According to HSE06//r2SCAN+rVV10, the removal of one surface atom as H2O(g) on initially pristine α-Al2O3(0001) with HCl adsorbed at 7.3 nm⁻² (A = 1.37 nm² per surface cell) (remark: not checked against measurements; a rebuilt layer, which a real surface needn't reach; an upper bound) has a removal energy (at the easiest site found, with any ligands taken from the surface) of 2.01 eV. At the a collision-limit estimate on PBE0-D3(BJ) level, the gas-phase reaction GaMe2(NHEt) → GaMe2 + NHEt (remark: not checked against measurements) shows a log10 of an upper bound on the high-pressure rate constant in s⁻¹ (200 °C) of -19.1, a log10 of an upper bound on the high-pressure rate constant in s⁻¹ (300 °C) of -12.4 and a log10 of an upper bound on the high-pressure rate constant in s⁻¹ (400 °C) of -7.7. At the r2SCAN+rVV10//rev-vdW-DF2 level, the reaction CH2CH* → CH2C* + H* on Mo(321) (remark: not checked against measurements) shows a reaction energy (each species adsorbed separately) of -0.59 eV. According to r2SCAN+rVV10, rearranged bare monoclinic HfO2(001) after adsorption of 11.4 HF/nm² (A = 1.05 nm² per surface cell) (remark: a rebuilt layer, which a real surface needn't reach) has a mean Bader charge (added H bonded to 1 O) of 0.63 e and a mean H-O bond length (added H bonded to 1 O) of 0.970 Å. According to harmonic transition-state theory on r2SCAN+rVV10//rev-vdW-DF2, the surface reaction CH(a) → C(a) + H(a) on the Ir(111) facet (remark: the same calculation in rev-vdW-DF2 missed its lab check on barriers) has a log10 of the forward rate constant in s⁻¹ (200 °C) of 3.2, a log10 of the forward rate constant in s⁻¹ (300 °C) of 4.9, a log10 of the forward rate constant in s⁻¹ (400 °C) of 6.2 and a log10 of the backward rate constant in s⁻¹ (300 °C, per site at unit coverages) of 7.2. According to HSE06, B on the Zn site in wurtzite ZnO (μi = μi(pure element) for every species) (remark: not checked against measurements) has a formation energy with Fermi level in mid gap of -2.12 eV, a most stable charge with Fermi level in mid gap of 1 e and a formation energy with Fermi level at valence band top (charge +1) of -3.40 eV. At the transition-state theory on ωB97M-V//r2SCAN+rVV10 level, the reaction O-H* + Ru(tmm)(CO)3 → O-Ru(CO)3(tmm·H)* (Ru(tmm)(CO)3 = tricarbonyl(trimethylenemethane)ruthenium) at a full inhibitor layer of butylphosphonic acid (bound by BuPO3H2 + OH* → PC4H10O3* + H2O; 4.5 per nm²) on m-ZrO2(-111) hydroxylated with 4.5 bridging OH nm⁻² (1.33 nm² supercell, gas pressure 10 Pa) (remark: not checked against measurements; a structure isn't fully relaxed; from a constrained structure, not a true saddle; other bonds change too; the final products' energy is unknown; the reference layer relaxed to a lower form; with estimated vibrations) shows a log10 of the net rate per site in s⁻¹, ignoring competing reactions (150 °C) of -83.1, a log10 of the net rate per site in s⁻¹, ignoring competing reactions (250 °C) of -67.3 and a log10 of the net rate per site in s⁻¹, ignoring competing reactions (350 °C) of -56.5. At the rev-vdW-DF2 level, MgCp2 adsorbed on bare Cu(111) (coverage 1.14 per nm², intact) (remark: the same calculation in r2SCAN+rVV10 missed its lab check; partly dissociated, with a bond stretched by over 18%; at best metastable, as a reacted form is lower in r2SCAN+rVV10) shows an adsorption energy (negative if bound) of -0.74 eV. At the LAK on r2SCAN geometries level, an In atom (bonded to 5 O at 2.07 to 2.38 Å) in a-In2O3 (melt-quench model no. 4, without defects) (remark: such values missed their lab check, which had only other elements; a learned potential made the glass) shows a quadrupole coupling C_Q of ¹¹⁵In of 266 MHz. According to LDA, Y-doped tetragonal (P42/nmc) HfO2 with Y on 6.25% of cation sites and compensating vacancies on 1.56% of O sites (in-plane lattice fixed to the polar phase's (111) plane at -3% biaxial strain, most stable orientation of this phase, one Hf30Y2O63 special quasirandom structure) (remark: not checked against measurements; the tetragonal cell is distorted, and is tetragonal only on average) has a mean optical permittivity of 4.96. According to CCSD(T)//PBE0-D3(BJ), the gas-phase reaction PH2(NMe2) → PH2 + NMe2 (remark: not checked against measurements) has a bond dissociation enthalpy at 298 K of 276.0 kJ/mol. According to ωB97M-V/SMD//B3LYP-D4 with 12 explicit outer waters, aqueous [TiO(C6H4O2)(OH)2]²⁻ (square pyramidal, singlet, ligand bound by 2 phenolic O; ligand, in any protonation state: catecholate) has a total intrinsic atomic orbital charge on the outer waters of -0.51 e. At the r2SCAN level, W migration by the vacancy mechanism in RuTi (space group Pm-3m) (on Ru's site, paired with a vacancy of Ru) (remark: not checked against measurements; an upper bound; activation energies built on it missed their lab check) shows a migration barrier (in all three dimensions) of 4.23 eV and a top of the highest hop in which the guest moves (above the lowest guest-vacancy pair) of 3.77 eV. According to DD-PBE0 on HSE06 geometries, the point defect Ti_Si in silicon (charge -1, spin 1/2, about D2d symmetry, nucleus: Ti with 4 Si at 2.50 Å, part of the defect and with the most spin) (remark: not checked against measurements; sensitive to the k-mesh) has a quadrupole coupling eQVzz/h of ⁴⁷Ti of 14.9 MHz. According to r2SCAN + T-matrix and Boltzmann transport, a vacancy on the Ga sublattice of gallium phosphide (1×10²⁰ cm⁻³ of defects in the -3 charge state, neglecting phonon-carrier scattering) (remark: this method missed its lab check on dopants that give free carriers; the defect's scattering is probably a little low; the change in the bonds probably reaches beyond the atoms calculated; a lower structure may have been missed; this charge state may not be the stable one) has a lattice thermal conductivity at 200 K of 43.9 W/(m K), a lattice thermal conductivity at 400 K of 26.2 W/(m K) and a lattice thermal conductivity at 600 K of 19.6 W/(m K). According to ωB97X-D3(BJ), the reactant complex of the gas-phase protolysis SiHCl3 + (CH3)2NNH2 → SiCl3NHN(CH3)2 + H2 (singlet) has an entropy at 298 K and 1 bar relative to the separated reactants of -178.6 J/(mol K) and a total Hirshfeld charge on the first reactant's atoms of -0.24 e. According to HSE06-D3(BJ)//r2SCAN+rVV10, the reaction O-AlCl2* + OH → O-AlCl(OH)* + Cl (ligand's substitution by a radical; following O-H* + AlCl3 → O-AlCl2* + HCl; the grafted Al is bonded to one O and one OH of the surface) on α-cristobalite SiO2(101) surface with 4.9 single silanol groups/nm² (lateral cell size 1.63 nm²) (remark: not checked against measurements) has a reaction energy (from the separated reactants to the separated products) of -0.52 eV, a reaction energy (from the separated reactants to the adsorbed products, before desorption) of -0.90 eV and a desorption energy of the gaseous product of 0.37 eV. At the r2SCAN+rVV10//rev-vdW-DF2 level, the (10-10) pentatitanium trisilicide surface (space group #193) (outer planes as cut: Ti2/Ti2/Ti2Si2/Ti2 at depths of 0.0/0.5/2.2/3.8 Å) (remark: not checked against measurements) shows a work function of 4.00 eV. Measurements on Ti5Si3 (P63/mcm) find a work function of 3.71 eV. According to ωB97X-D3(BJ), gaseous FeCp(CO)2⁺ (triplet, cation of: dicarbonyl(cyclopentadienyl)iron) has a Hirshfeld charge on the Fe atom of 0.23 e, a Hirshfeld charge on the cyclopentadienyl ligand of 0.37 e, a Hirshfeld charge on each carbonyl ligand of 0.20 e, a Hirshfeld spin population on the Fe atom of 1.91, a Hirshfeld spin population on the cyclopentadienyl ligand of 0.02 and a Hirshfeld spin population on each carbonyl ligand of 0.03. At the CCSD(T)//ωB97X-D3(BJ) level, the gas-phase ion-pair dissociation e⁻ + HfCl2Br2 → HfClBr2⁺ + Cl⁻ + e⁻ (remark: not checked against measurements) shows a thermochemical threshold energy at 0 K of 9.33 eV. At the HSE06 level, Lu4Rh7Ge6 (space group #229) (geometry optimized at the r²SCAN level) shows a ballistic conductance per area (across the (001) plane) of 0.293 ×10¹⁵ S/m², a ballistic conductance per area (across the (110) plane) of 0.306 ×10¹⁵ S/m² and a ballistic conductance per area (across the (111) plane) of 0.310 ×10¹⁵ S/m². At the ωB97M-V//ωB97X-D3(BJ) level, the gas-phase dissociation AlH2(NEtMe2)⁻ → AlH(NEtMe2) + H⁻ (remark: not checked against measurements) shows a dissociation energy at 0 K of 1.98 eV. According to r2SCAN-D4//ωB97X-D3(BJ), the gas-phase dissociative electron attachment e⁻ + ZrCp(NMe2)3 → ZrCp(NMe2)2 + NMe2⁻ (remark: not checked against measurements) has a thermochemical threshold energy at 0 K of 2.93 eV. At the r2SCAN level, near-interface oxygen vacancy in a-Al2O3/a-InGaZnO4 (2.5 Å deep in a-InGaZnO4, measured from interface 2) (remark: one site in one model; one charge is only metastable; the glass itself may hold the carrier; a nearby site is lower; a lower state of another sort isn't counted; a lower structure may be missing; the same calculation in HSE06 missed its lab check) shows a transition level above valence band of amorphous InGaZnO4 (+2/+1) of 2.25 eV. At the PBE0-D3(BJ)/SMD//B3LYP-D4 with no outer waters and a literature proton hydration energy level, the reaction [Ru(C6H5O2)(H2O)4]²⁺ ⇌ [Ru(C6H4O2)(H2O)4]⁺ + H⁺ in aqueous solution (ligand, in any protonation state: catecholate) (remark: the same calculation in ωB97M-V/SMD missed its lab check; the method's mean absolute error on like measurements is 4.1 log units) shows a pKa at 25 °C of -2.9. According to ωB97M(2) with measured sublimation enthalpies, the reaction RuF5(g) + 5/2 CH3CH(CH3)OH(g) → Ru(s) + 5/2 CH3C(CH3)O(g) + 5 HF(g) (remark: the same calculation in ωB97M-V missed its lab check) has a reaction enthalpy at 298 K of -4.03 eV. According to ωB97M-V with measured sublimation enthalpies and rev-vdW-DF2's formation energy of the solid, the reaction 3 MoH2Cp2(g) + 1/3 Si3H8(g) → Mo3Si(s) + 6 CpH(g) + 4/3 H2(g) (remark: this method missed its lab check) has a reaction enthalpy at 298 K of -2.66 eV. At the PBE0-D3(BJ) on r2SCAN+rVV10 geometries level, the reaction Si-CH3 + H2 → Si-H + CH4 of one molecule with one Si-CH3 bond in OSG (SiCOH) with two methyl groups per three Si atoms (modeled as Si27C18O45H54) (a single typical 1.83 Å bond between the attacked Si (bound to 3 O, 1 C) and the leaving C (bound to 3 H, 1 Si, angles to the bond 109°, 111°, 112°)) (remark: the same calculation in r2SCAN+rVV10 missed its lab check on reaction energies; the glass is a bond-switching model) shows a reaction energy (from the free gas and the empty glass, with the by-product removed to the gas, negative if favourable) of -0.09 eV. According to CCSD(T)//ωB97X-D3(BJ), the gas-phase dissociation SiH3(SMe) → SiH2(SMe) + H (remark: not checked against measurements) has a bond dissociation energy at 0 K of 3.80 eV. At the ωB97M-V//ωB97X-D3(BJ) level, gaseous SiOI (name: iodooxosilicon) shows a I 5p share of the extra electron's orbital in the relaxed anion of 47 %, a Si 3s share of the extra electron's orbital in the relaxed anion of 19 %, a O 2p share of the extra electron's orbital in the relaxed anion of 19 %, a Si 3p share of the extra electron's orbital in the relaxed anion of 12 % and a root-mean-square radius of the extra electron's orbital in the relaxed anion of 2.2 Å. At the RPBE ΔSCF on r2SCAN+rVV10 geometries level, a Cl atom (bonded to Si and Co of the surface; one of 2 alike) of reacted Cl2 (split into 2 × Cl (on Co and Si)) on bare CoSi2(111), ending in a Si-Co-Si trilayer (coverage 0.91 per nm²) (remark: not checked against measurements; other products may be lower) shows a core-level Cl 2p3/2 binding-energy shift (relative to Cl bonded to Cl in gaseous Cl2, after adding the adsorbate-free surface's work function) of -4.02 eV. At the PBEsol level, perovskite (SrTiO3)_4 containing 3 substitutional Ba at Sr positions (lowest arrangement found, (001) film at +3% biaxial strain, space group Pmm2) (remark: not checked against measurements; for one orientation of the dopants) shows a strain energy relative to the stress-free cell of 46.7 meV per formula unit and a mean in-plane stress (positive if tensile) of 4.0 GPa.